DFT results

reaction Rh(CH2CHCH2)* → Rh* + CH2CHCH2* on Si-terminated MnP-type RhSi(011) (axes b < a < c) precovered with 15.2 Si per nm², 1.58 nm² cell / optB88-vdW//rev-vdW-DF2 (remark: this method puts whole depositions too far uphill) / reaction energy with each species adsorbed separately -0.08 eV
Ni(111) with a single adatom, reaction Ni(PF3)3* → Ni(PF3)3(g) at the added Ni atom (originally bonded to 3 Ni), 1.30 nm² cell / RPBE//r²SCAN+rVV10 (remark: not checked against measurements; a state may be metastable) / energy cost of releasing the etch product from the surface into the gas phase 0.50 eV
Si(OEt)4 adsorbed on fluorinated rutile SnO2(110), with 4.7 terminal F and 4.7 bridging F per nm², coverage 0.78 per nm², intact / HSE06-D3//r²SCAN+rVV10 (remark: not checked against measurements; the gap nearly closes, so it's sensitive to the cell and method; depends on the slab's thickness) / binding energy to the surface (negative if bound) -0.86 eV
bare Si(111), with adatoms and rest atoms (2×2), surface Si atom (bonded to 3 Si, and to Zr of the adsorbate; 0.3 Å above the adsorbate-free surface's top heavy atom) beside reacted ZrCl4 (split into Cl3Zr (on Si) and Cl (on Si)), coverage 0.65 per nm² / r²SCAN on r²SCAN+rVV10 geometries (remark: the real surface's full reconstruction is left out; other products may be lower) / ground-state partial charge on Si from Bader analysis -0.04 e / atoms-in-molecules (AIM) charge on Si with the core vacancy present and its charge counted -0.75 e
prereaction complex for gas-phase formation of InI3 and HF from InFI2 and HI by protonolysis, singlet / r²SCAN-D4//ωB97X-D3(BJ) (remark: not checked against measurements) / 298 K enthalpy referenced to the isolated reactants -33.3 kJ mol⁻¹
Ca and Ti co-doped wurtzite GaN (16.7% and 16.7% of cation sites, respectively), (0001) film at +2% biaxial strain, one quasi-random Ga32Ca8Ti8N48 cell, lowest unconstrained path found for polarization reversal in 48 formula units / HSE06 on r²SCAN+rVV10 geometries / calculated energy gap (at the transition state) 2.62 eV
AlNi (space group Pm-3m), in uniaxial strain normal to (110), lateral lattice held / r²SCAN (remark: past the first instability in r2SCAN) / relative change in volume ΔV/V_0 under 12% tensile strain 12.0 % / relative change in volume ΔV/V_0 under 15% tensile strain 15.0 % / relative change in volume ΔV/V_0 under 18% tensile strain 18.0 % / relative change in volume ΔV/V_0 under 21% tensile strain 21.0 % / relative change in volume ΔV/V_0 under 24% tensile strain 24.0 % / relative change in volume ΔV/V_0 under 27% tensile strain 27.0 %
O vacancy with 2 N in place of 2 O beside it near the interface of monoclinic HfO2(001) on amorphous SiO2, 0.7 Å into the monoclinic HfO2 from interface 1 / r²SCAN (remark: one site in one model; the defect moves or rebonds away from this site; includes a wider rearrangement of the stack; the same calculation in HSE06 missed its lab check) / -1/-2 transition energy with respect to the valence-band top of monoclinic HfO2 4.09 eV